Compound & Space group & Case & Functional & Remark & Result \\
\hline
La4HfZrRu2As4O4 & I-42m & - & PBEsol & - & V/N 18.8 A^3/atom \\
AuAg & P-3m1, no. 164 & neutral gold vacancy, gold-rich, 36 atoms/cell & r²SCAN+D4 & doubtful: it includes the strain energy of another functional's geometry & defect formation enthalpy ΔH$_f$ 0.70 eV \\
Hg3PI3 & Pm & Tl substituting for Hg (2-fold site), 1 in 12 & B3PW91 & - & calculated E$_{LUMO}$ − E$_{HOMO}$ 1.061 eV; net spin magnetisation per cell 1 μ_B; max. atomic spin moment m$_s$ 0.222 μ_B \\
V$_5$Co$_8$ & R-3m, no. 166 & (10-11) slab, film 7.8 angstroms in thickness & PET-OMat-S (machine-learned potential) & - & surface energy 2.63 J/m² \\
Sr3BiS4 & I4/mmm & (100) surface, 15.0 Å film & MS0 & doubtful: it includes the strain energy of another functional's geometry & surface energy 0.36 J/m² \\
ordered Sr$_2$PCl$_{0.5}$Br$_{0.5}$ & P2/m, no. 10 & - & PBEsol & - & V/N 29.9 A^3/atom \\
Sc$_4$AsSe$_4$ & I4/m, no. 87 & - & PET-OMAD-S (machine-learned potential) & - & C$_{44}$ 30.80 GPa; Poisson's ratio ν$_H$ in the Hill approximation 0.227; polycrystalline longitudinal elastic wave velocity v$_l$ 4.967 km/s; isotropic aggregate V$_S$ 2.950 km/s; θ$_D$ from the mean sound velocity 349.4 K \\
ScHf$_2$Zr$_4$Ti & P4/mmm, no. 123 & - & PBEsol & - & mean density of states in a window of roughly ±0.4 eV centred on E$_F$ 1.430 states/eV per atom \\
Ta$_2$MoSi$_2$C$_5$ & P3m1, no. 156 & - & PET-MAD-S 1.6 (machine-learned potential) & - & arithmetic mean of the Voigt and Reuss shear moduli 88.02 GPa; VRH Young's modulus 231.6 GPa; C$_{11}$ 337.8 GPa; C$_{12}$ 102.8 GPa; C$_{13}$ 161.3 GPa; C$_{33}$ 372.7 GPa \\
MgLaNi$_2$Ga$_2$ & P-3m1, no. 164 & neutral magnesium vacancy, relative to the pure elements, supercell of 24 atoms & PBEsol & - & defect formation enthalpy ΔH$_f$ 1.98 eV \\
Nb$_3$Mo$_2$CrC$_6$ & C2/m, no. 12 & - & r2SCAN & - & net magnetic moment μ 0.11 μ_B/atom \\
MgSiPAs & I2$_1$2$_1$2$_1$, no. 24 & antimony incorporated on the arsenic sublattice, 1 out of 10 & optB88-vdW & doubtful: it includes the strain energy of another functional's geometry & energy of substitution 0.82 eV \\